Compound; Symmetry; Functional; Mean Bader basin volume V_Bader of Bi [Å^3]; Mean Bader basin volume V_Bader of Ti [Å^3]; Mean Bader basin volume V_Bader of Ta [Å^3]; Mean Bader basin volume V_Bader of O [Å^3]
BiTiTaO6; P-31c; r2SCAN; 17.7; 6.8; 9.0; 13.9